First-principles data

Zr$_3$Al$_2$ (space group P4$_2$/mnm, No. 136); r2SCAN; interband ε2 (0.5 eV) 78; interband ε2 (0.75 eV) 39; interband ε2 (1 eV) 28; interband ε2 (1.25 eV) 22; interband ε2 (1.5 eV) 16; interband ε2 (2 eV) 13
YbPdGe$_2$ (space group Immm, No. 71); r2SCAN; interband ε2 (3 eV) 11; interband ε2 (5 eV) 8.6
Nb$_4$Al (space group Fmmm, No. 69); r2SCAN; interband ε2 (0.5 eV) 93; interband ε2 (0.75 eV) 66; interband ε2 (1 eV) 37; interband ε2 (1.25 eV) 31; interband ε2 (1.5 eV) 28; interband ε2 (2 eV) 25
Y$_2$Co$_2$AlSn$_3$ (space group Cm, No. 8); r2SCAN; interband ε2 (0.5 eV) 20; interband ε2 (0.75 eV) 18; interband ε2 (1 eV) 22; interband ε2 (1.25 eV) 29; interband ε2 (1.5 eV) 29; interband ε2 (2 eV) 21
RaGdMn2O5 (space group P4/mmm); r2SCAN+U; interband ε2 (3 eV) 0.79; interband ε2 (5 eV) 2.0
Ba$_2$MgAu$_4$Sb$_3$ (space group P-4m2, No. 115); r2SCAN+rVV10; interband ε2 (3 eV) 12; interband ε2 (5 eV) 6.4
LaNiPd2Ga4 (space group R-3m); r2SCAN; interband ε2 (0.5 eV) 71; interband ε2 (0.75 eV) 47; interband ε2 (1 eV) 25; interband ε2 (1.25 eV) 17; interband ε2 (1.5 eV) 15; interband ε2 (2 eV) 15
SrZnP2 (space group Pnma); r2SCAN; interband ε2 (0.5 eV) 7.8; interband ε2 (0.75 eV) 6.7; interband ε2 (1 eV) 5.9; interband ε2 (1.25 eV) 4.9; interband ε2 (1.5 eV) 4.0; interband ε2 (2 eV) 3.5
La$_4$AgAu$_3$ (space group Pm, No. 6); r2SCAN; interband ε2 (0.5 eV) 78; interband ε2 (0.75 eV) 52; interband ε2 (1 eV) 42; interband ε2 (1.25 eV) 35; interband ε2 (1.5 eV) 22; interband ε2 (2 eV) 13
Ti3SnB (space group Pm-3m); r2SCAN; interband ε2 (0.5 eV) 23; interband ε2 (0.75 eV) 26; interband ε2 (1 eV) 22; interband ε2 (1.25 eV) 20; interband ε2 (1.5 eV) 18; interband ε2 (2 eV) 18
YMnC$_2$ (space group Amm2, No. 38); r2SCAN; interband ε2 (0.5 eV) 1.7; interband ε2 (0.75 eV) 5.2; interband ε2 (1 eV) 6.3; interband ε2 (1.25 eV) 7.5; interband ε2 (1.5 eV) 11; interband ε2 (2 eV) 14
Ti$_3$PtAl$_2$C (space group Fd-3m, No. 227); r2SCAN; interband ε2 (0.5 eV) 63; interband ε2 (0.75 eV) 56; interband ε2 (1 eV) 34; interband ε2 (1.25 eV) 21; interband ε2 (1.5 eV) 22; interband ε2 (2 eV) 19
Ca2Pd3ZnSn4 (space group P-4m2); r2SCAN; interband ε2 (3 eV) 8.7; interband ε2 (5 eV) 6.3
NbVWMo (space group F-43m, No. 216); r2SCAN; interband ε2 (3 eV) 19; interband ε2 (5 eV) 20
ScW2Mo3 (space group P4/mmm); r2SCAN; interband ε2 (0.5 eV) 66; interband ε2 (0.75 eV) 45; interband ε2 (1 eV) 68; interband ε2 (1.25 eV) 45; interband ε2 (1.5 eV) 37; interband ε2 (2 eV) 30
CaCo$_2$N$_2$ (space group I4/mcm, No. 140); r2SCAN; interband ε2 (0.5 eV) 4.9; interband ε2 (0.75 eV) 13; interband ε2 (1 eV) 22; interband ε2 (1.25 eV) 30; interband ε2 (1.5 eV) 22; interband ε2 (2 eV) 16